DFT results

Crystal, Case, Functional, Remark, Result
α-cristobalite SiO2(101) with 4.9 single silanols per nm², "reaction In-O-H* + AlMe3 → In-O-AlMe2* + CH4 (next cycle's ligand exchange; following O-H* + InMe3 → O-InMe2* + CH4 and then O-InMe2* + H2O → O-InMe(OH)* + CH4 and then O-InMe(OH)* + H2O → O-In(OH)2* + CH4; the grafted In is bonded to one O and one OH of the surface), 1.63 nm² cell", r2SCAN+rVV10, not checked against measurements; the starting surface has a lower form, E(pre-reaction complex) − E(surface) − E(gas-phase reactant) -1.93 eV; E_rxn (non-interacting reactants to non-interacting products) -2.27 eV; ΔE_rxn from separated reactants to products still adsorbed on the surface -2.49 eV; ΔE_des (gaseous product) 0.22 eV
Si(100)-(2×1):Cl with one Cl on each dimer atom, "etch step (*Si)2(*SiCl)SiCl + H(g) → (*Si)(*SiCl)SiHCl + *Si• (H• breaking the Si-Si back bond), surface area of 1.18 nm² per cell", r2SCAN+rVV10, not checked against measurements, E_ads of the reactant prior to reaction (more negative = stronger binding) -0.07 eV; reaction energy ΔEr from the isolated reactants to the product -0.90 eV
"F/NH-terminated β-Si3N4(0001) (6.0 F/nm², 6.0 NH/nm²)", "etch step (*N)2SiF2 + COF2(g) → (*N)SiF3 + *N(COF) (COF2 breaking the Si-N back bond; once the site has reacted with 1 HF; the site also has a dative bond to *NH2), simulation cell of 1.50 nm²", HSE06-D3(BJ)//r2SCAN+rVV10, not checked against measurements, E_ads = E(surface + reactant) − E(surface) − E(reactant) -0.22 eV; energy of the product state with respect to the non-interacting reactants 0.41 eV
Ge(111) with one H on each top Ge atom, "etch step (*Ge)3GeBr + H2O(g) → (*Ge)2GeBr(OH) + *GeH (H2O breaking the Ge-Ge back bond), surface area of 1.25 nm² per cell", rev-vdW-DF2//r2SCAN+rVV10, not checked against measurements, E_ads of the reactant prior to reaction (more negative = stronger binding) -0.20 eV; reaction energy ΔEr from the isolated reactants to the product 0.90 eV